Computed values

According to rVV10, RhNi4 in I4/mmm has a lowest zone-center optical phonon frequency (negative if imaginary) of 112.2 1/cm.

According to HSE, Li2AgF3 in P-3m1 (at 6 GPa) has an E_onset (α = 10 μm⁻¹) of 5.752 eV, a reflectance R at λ = 589 nm of 5.163 %, an index of refraction at 589 nm of 1.588, an imaginary refractive index (589 nm) of 0.000, an index of refraction at 193 nm of 1.812 and an imaginary refractive index (193 nm) of 0.440.

According to r²SCAN, CaBAsO5 in P3121 has an electron effective mass of 0.54 mₑ.

At the GGA-PBEsol level, ZnAl2GeN4 in I-42m shows a bulk modulus of 193 GPa.